CrPd3Au2 (P2/m), V substituting for Cr, 1 in 4 by HSE (remark: doubtful: it includes the strain energy of another functional's geometry) → energy of substitution -0.8 eV
strontium titanium tantalum oxide Sr$_2$TiTaO$_6$ (Fm$\bar{3}$m), $\mathrm{Rb_{Sr}}$ defect, on 1 of 8 sublattice sites by GGA-PBEsol → density of states within about 0.4 eV of the Fermi energy 0.177 states/eV per atom
Fe-Rh-Pd compound Fe$_4$RhPd$_4$ (I4/mmm), (110) facet, film thickness 11.2 Å by PBEsol+DMFT → maximum long-time d-shell magnetic moment in the paramagnetic phase 2.978 μ_B, largest instantaneous d-shell magnetic moment 3.065 μ_B
Ir-Zn compound Ir$_3$Zn (P$\bar{6}$m2) by MACE-MPA-0 (machine-learned potential) (remark: without LO-TO splitting) → maximum zone-center phonon frequency (no LO-TO splitting) 177 cm⁻¹
strontium gold copper germanide SrAuCuGe$_2$ (I$\bar{4}$m2), (100) facet, film thickness 10.9 Å by HSE → work function φ 3.9 eV
indium gallium nitride In$_2$GaN$_3$ (P$\bar{4}$m2), neutral $\mathrm{V_{N}}$ defect (site 1 of 3), 48-atom simulation cell, with respect to the elemental phases by HSE (remark: doubtful: it includes the strain energy of another functional's geometry) → formation energy E$_f$ 2.2 eV
barium yttrium copper telluride BaYCuTe$_3$ (Cmcm), $\mathrm{As_{Te}}$ defect (6-fold site), on 1 of 18 sublattice sites by WC (remark: doubtful: it includes the strain energy of another functional's geometry) → energy of substitution 1.2 eV
Ag5Cu2 (I4/mmm), neutral Ag interstitial, 35-atom cell, Ag-rich by vdW-DF-cx (remark: doubtful: it includes the strain energy of another functional's geometry) → formation energy E$_f$ 2.4 eV
Ta-W-Co compound TaWCo$_4$ (P6$_3$mc) by EAM (force field) → bulk elastic modulus 207 GPa
Mn (P6$_3$/mmc), (0001) facet, film thickness 15.9 Å by HSE (remark: doubtful: it includes the strain energy of another functional's geometry) → surface energy per unit area 3.1 J m⁻²
scandium telluride Sc$_2$Te$_3$ (C2/c), (010) facet, film thickness 12.2 Å by HSE → calculated smallest direct gap 1.512 eV
orthorhombic perovskite ScCrO$_3$, (001) facet, film thickness 7.5 Å by r²SCAN (remark: not the ground state) → largest local spin magnetic moment μ$_{spin}$ 2.519 μ_B